DFT results

compound & space group & case & theory & remark & result & measured \\
\hline
Cs$_{6}$Sb$_{2}$Se$_{7}$ & P2$_{1}$, No. 4 & - & HSE06+D3 & - & net magnetic moment 0.00 μB per atom & - \\
HgW$_{5}$Ta$_{2}$Ti & P4/nmm, No. 129 & - & r²SCAN & - & bulk modulus 200 GPa & - \\
Ni$_{3}$Hg$_{4}$Ag$_{2}$F$_{30}$ & R-3, No. 148 & - & r²SCAN with spin-orbit coupling & - & share of Rashba's pattern in the conduction edge's spins in r2SCAN 0.00 %; valley splitting of the valence edge in r2SCAN 0.000 meV & - \\
T-TaYO$_{4}$(101) surface & I4$_{1}$/a, No. 88 & - & r²SCAN & - & surface energy 1.19 J/m² & - \\
monoclinic BiBaO$_{3}$ & C2/m, No. 12 & - & HSE06 & - & net magnetic moment 0.00 μB per atom & - \\
antifluorite Rb$_{2}$O & Fm-3m, No. 225 & - & r²SCAN & - & density 4.04 g/cm³; energy above competing phases -129 meV/atom; cohesive energy 2.50 eV/atom & density 4 g/cm³ (cubic, 298 K), cohesive energy 2.58 eV per atom (heats of formation) \\
Nb$_{8}$SnSr$_{3}$O$_{24}$ & P-1, No. 2 & - & r²SCAN & - & volume 13.3 Å³ per atom & - \\
CoLa$_{4}$Ca$_{2}$Ge$_{5}$(001) surface & P2$_{1}$/m, No. 11 & - & RPBE & - & adsorption energy of whole N2 in RPBE -2.23 eV & - \\
SnGaRuLi & F-43m, No. 216 & - & r²SCAN+rVV10 & - & shear modulus 30 GPa; Young's modulus 84 GPa & - \\
Hf2Pt2SnGe & R3m & (11-20) surface & r²SCAN+rVV10 & - & surface energy 2.27 J/m² & - \\
Ti$_{3}$La$_{2}$O$_{9}$ & I4/mcm, No. 140 & - & HSE06 & - & computed band gap 3.93 eV & - \\
AlMgSi$_{10}$BO$_{24}$ & P1, No. 1 & - & r²SCAN & - & electron self-trapping energy 1.21 eV; depth of the self-trapped electron's level 2.95 eV; depth of the level of an electron self-trapped on Mg 2.95 eV & - \\
Al$_{3}$MnZr$_{2}$ & R-3m, No. 166 & - & r²SCAN & - & shear modulus 89 GPa; Young's modulus 212 GPa & - \\
YPd5As & P4/mmm & - & r²SCAN & - & shear modulus 49 GPa; Young's modulus 132 GPa & - \\
HfNb8WC8H2 & Cm & (010) surface & r²SCAN & on (010), N next to Hf and Nb, H to C & energy of NH3's fragments side by side in r2SCAN -0.63 eV & - \\
ZnHgSi$_{2}$As$_{4}$ & I-4, No. 82 & H$_{i}$ center & the study of a defect (r²SCAN+rVV10, against HSE06's band edges) & - & defect's formation energy in mid-gap, under the growth that favours it 1.71 eV & - \\
Bi$_{4}$SnRh$_{4}$Sb$_{3}$ & P1, No. 1 & - & r²SCAN+rVV10 & - & volume 23.2 Å³ per atom & - \\
CuCo$_{3}$Ge$_{4}$ & R3, No. 146 & - & r²SCAN & - & bulk modulus 137 GPa & - \\
WTaHf$_{3}$Si$_{3}$N & P6$_{3}$22, No. 182 & - & r²SCAN & - & net magnetic moment 0.00 μB per atom & - \\
Cu2SiS3 & P42/mnm & - & HSE06 & - & computed band gap 2.75 eV & Cu2SiS3 (phase not stated): band gap 2.56 eV \\
Mg13Zn7Sb4O28F4 & I-42m & (100) surface & r²SCAN & - & surface energy 1.39 J/m² & - \\
MnCu$_{16}$B$_{15}$S$_{32}$ & P-4, No. 81 & - & r²SCANh & - & volume 14.4 Å³ per atom & - \\
CuBa$_{4}$Li$_{3}$As$_{4}$ & P6$_{3}$/mmc, No. 194 & - & HSE06 & - & computed least direct gap 1.06 eV; computed band gap with spin-orbit coupling 0.98 eV & - \\
VMg$_{4}$O$_{5}$ & R-3m, No. 166 & - & HSE06 & - & computed band gap 3.19 eV & - \\
ZnTlBO3 & P-1 & - & r²SCAN & - & volume 16.0 Å³ per atom & - \\
Zr$_{2}$ScN$_{2}$ & R-3m, No. 166 & - & r²SCAN+rVV10 & the magnetic order is undecided & net magnetic moment 0.09 μB per atom & - \\
AgLa$_{2}$PO$_{2}$ & P3m1, No. 156 & - & DD-r²SCANH with spin-orbit coupling & - & computed band gap 0.60 eV & - \\
Be$_{3}$Cu$_{2}$Rh(103) surface & P4/mmm, No. 123 & - & r²SCAN & - & work function 5.00 eV & - \\
Mg3Si2Te6 & P-31c & - & r²SCAN & - & electronic permittivity by r2SCAN 7.77 & - \\
BiAg$_{2}$F$_{5}$(100) surface & Pnma, No. 62 & - & r²SCAN & - & surface energy 0.33 J/m² & - \\
HgB$_{4}$Se$_{4}$ & P-3m1, No. 164 & - & HSE06 & - & computed least direct gap 1.36 eV; computed band gap with spin-orbit coupling 0.65 eV & - \\
GaAl(BO3)2 & R-3 & - & HSE06 & - & computed least direct gap 7.02 eV; computed band gap with spin-orbit coupling 7.01 eV & - \\